Simulation summary

HSE06 (partly with r2SCAN force constants) + T-matrix and Boltzmann transport run on β-Si3N4 [P63/m], interstitial C, charge -2, no free-carrier scattering, averaged over directions (remark: the same calculation in r2SCAN missed its lab check on dopants that give free carriers; the defect's scattering is probably a little low; rough, as it's largely extrapolated to long waves; this method makes the pure crystal's conductivity far too high) finished: phonon heat conductivity for 1 × 10²¹ defects per cubic centimeter at 300 K = 30.3 W/(m K)
PBEsol (partly with r2SCAN force constants) + T-matrix and Boltzmann transport run on aluminum antimonide, copper interstitial, +1 charge state, excluding phonon scattering by free carriers (remark: the same calculation in r2SCAN missed its lab check on dopants that give free carriers; the defect's scattering is probably a little low; rough, as an atom is too loosely held to be harmonic) finished: 300 K lattice thermal conductivity at a defect density of 1E17 cm-3 = 40.7 W/(m K), lattice thermal conductivity (LTC) with 1 × 10^18 defects/cm^3 at T = 300 K = 40.3 W/(m K), lattice thermal conductivity (LTC) with 1 × 10^19 defects/cm^3 at T = 300 K = 37.1 W/(m K), lattice contribution to the thermal conductivity at 300 K with 1 × 10²⁰ defects per cm³ = 24.2 W/(m K), phonon heat conductivity for 1 × 10²¹ defects per cubic centimeter at 300 K = 10.2 W/(m K)
PBEsol (partly with r2SCAN force constants) + T-matrix and Boltzmann transport run on indium gallium zinc oxide [R3m], iron-for-indium substitution, ordered structure, neutral charge state, 5 unpaired electrons, defect concentration 1×10²⁰ cm⁻³ (remark: the same calculation in r2SCAN missed its lab check; leaves out scattering by the defect's spin or reorientation; the real, disordered material conducts heat much less well) finished: phonon thermal conductivity parallel to the c-axis at T = 300 K = 16.1 W/(m K)
PBEsol (partly with r2SCAN force constants) + T-matrix and Boltzmann transport run on 4H-silicon carbide [P63mc], lanthanum-for-carbon substitution, 4H structure, La displaced from the hexagonal carbon site on relaxation, defect charge +3, 1×10²⁰ defects per cm³, excluding scattering by free carriers (remark: the same calculation in r2SCAN missed its lab check on dopants that give free carriers; the defect's scattering is probably a little low; from a small supercell, whose images affect the defect strongly) finished: κ_lat perpendicular to c at 300 K = 94.3 W/(m K), phonon thermal conductivity parallel to the c-axis at T = 300 K = 85.0 W/(m K)
r2SCAN + T-matrix and Boltzmann transport run on germanium, substitutional niobium, neutral charge state, 1 unpaired electron, off-site Nb, resembling a vacancy–interstitial pair (remark: this method missed its lab check; leaves out scattering by the defect's spin or reorientation; rough, as it's largely extrapolated to long waves; rough, as its electronic state depends on the k-points) finished: phonon heat conductivity for 1 × 10²¹ defects per cubic centimeter at 300 K = 10.2 W/(m K)
HSE06 (partly with r2SCAN force constants) + T-matrix and Boltzmann transport run on monoclinic ZrO2 [P21/c], interstitial Fe, charge +3, 3 unpaired electrons, no free-carrier scattering, 1e20 defects/cm³, axes a < b < c (remark: the same calculation in r2SCAN missed its lab check on dopants that give free carriers; the defect's scattering is probably a little low; leaves out scattering by the defect's spin or reorientation; the host's anharmonic force constants fit less well than usual) finished: κph (∥ a, 300 K) = 8.91 W/(m K), lattice thermal conductivity along the b axis at 300 K = 9.49 W/(m K), phonon thermal conductivity normal to the (001) plane at 300 K = 7.82 W/(m K)
PBEsol (partly with r2SCAN force constants) + T-matrix and Boltzmann transport run on diamond (carbon), substitutional cobalt, charge state -2, 3 unpaired electrons, free-carrier scattering neglected (remark: the same calculation in r2SCAN missed its lab check on dopants that give free carriers; leaves out scattering by the defect's spin or reorientation; rough, as it's largely extrapolated to long waves; from a small supercell, whose images affect the defect strongly) finished: phonon heat conductivity for 1 × 10²¹ defects per cubic centimeter at 300 K = 178 W/(m K)
HSE06 (partly with r2SCAN force constants) + T-matrix and Boltzmann transport run on zinc(II) oxide, silver-for-zinc substitution, direction-averaged, q = -1, n_def = 1e20 cm⁻³, carrier-phonon scattering not included (remark: the same calculation in r2SCAN missed its lab check on dopants that give free carriers; the defect's scattering is probably a little low) finished: kL (T = 300 K, boundary scattering length 20 nm) = 9.02 W/(m K), kL (T = 300 K, boundary scattering length 100 nm) = 15.6 W/(m K), kL (T = 300 K, boundary scattering length 1000 nm) = 22.5 W/(m K)
HSE06 (partly with r2SCAN force constants) + T-matrix and Boltzmann transport run on gallium(III) arsenide, iridium-for-gallium substitution, defect charge +1, spin moment 1 μB, phonon-electron scattering not included (remark: the same calculation in r2SCAN missed its lab check on dopants that give free carriers; the defect's scattering is probably a little low; leaves out scattering by the defect's spin or reorientation; rough, as its electronic state depends on the k-points) finished: 300 K lattice thermal conductivity at a defect density of 1E17 cm-3 = 45.6 W/(m K), lattice thermal conductivity (LTC) with 1 × 10^18 defects/cm^3 at T = 300 K = 42.3 W/(m K), lattice thermal conductivity (LTC) with 1 × 10^19 defects/cm^3 at T = 300 K = 32.0 W/(m K), lattice contribution to the thermal conductivity at 300 K with 1 × 10²⁰ defects per cm³ = 15.1 W/(m K), phonon heat conductivity for 1 × 10²¹ defects per cubic centimeter at 300 K = 3.98 W/(m K)
HSE06 (partly with r2SCAN force constants) + T-matrix and Boltzmann transport run on BN [F-43m], interstitial Zn, neutral (remark: the same calculation in r2SCAN missed its lab check; from a small supercell, whose images affect the defect strongly) finished: 300 K lattice thermal conductivity at a defect density of 1E17 cm-3 = 896 W/(m K), lattice thermal conductivity (LTC) with 1 × 10^18 defects/cm^3 at T = 300 K = 834 W/(m K), lattice thermal conductivity (LTC) with 1 × 10^19 defects/cm^3 at T = 300 K = 589 W/(m K), lattice contribution to the thermal conductivity at 300 K with 1 × 10²⁰ defects per cm³ = 226 W/(m K)
PBEsol (partly with r2SCAN force constants) + T-matrix and Boltzmann transport run on beta-gallium(III) oxide, niobium-for-gallium substitution, Ga(oct) site, q = +1, 1 unpaired electron, phonon scattering by free carriers omitted, 1×10^20 cm^-3 defects, orientation-averaged (remark: the same calculation in r2SCAN missed its lab check on dopants that give free carriers; leaves out scattering by the defect's spin or reorientation) finished: LTC at 300 K with the defect modelled solely by its mass difference ΔM = 16.8 W/(m K)
r2SCAN + T-matrix and Boltzmann transport run on silicon, boron interstitial, -1 charge state, excluding phonon scattering by free carriers (remark: this method missed its lab check on dopants that give free carriers; rough, as it's largely extrapolated to long waves; rough, as its electronic state depends on the k-points) finished: phonon heat conductivity for 1 × 10²¹ defects per cubic centimeter at 300 K = 26.0 W/(m K)
PBEsol (partly with r2SCAN force constants) + T-matrix and Boltzmann transport run on indium(III) phosphide, nickel interstitial, charge state +1, 1 unpaired electron, free-carrier scattering neglected, defect concentration 1 × 10²⁰ cm⁻³ (remark: the same calculation in r2SCAN missed its lab check on dopants that give free carriers; the defect's scattering is probably a little low; leaves out scattering by the defect's spin or reorientation; from a small supercell, whose images affect the defect strongly; sensitive to a small gap between the defect's levels) finished: lattice thermal conductivity κL at 300 K with the defect modeled as a massless force-constant perturbation = 22.7 W/(m K)
r2SCAN + T-matrix and Boltzmann transport run on magnesia, antimony-for-magnesium substitution, q = -1, defect density 1×10²⁰ cm⁻³, without phonon-carrier scattering (remark: this method missed its lab check on dopants that give free carriers; may not be converged in the phonon mesh) finished: LTC at 300 K with the defect modelled solely by its mass difference ΔM = 43.5 W/(m K)
r2SCAN + T-matrix and Boltzmann transport run on m-hafnia, fluorine interstitial, defects of charge -1 at 1 x 10^20 /cm^3, no scattering by free electrons or holes, axis convention c > b > a (remark: this method missed its lab check on dopants that give free carriers; the defect's scattering is probably a little low; the host's anharmonic force constants fit less well than usual) finished: κph (∥ a, 300 K) = 10.5 W/(m K), lattice thermal conductivity along the b axis at 300 K = 11.7 W/(m K), phonon thermal conductivity normal to the (001) plane at 300 K = 9.00 W/(m K)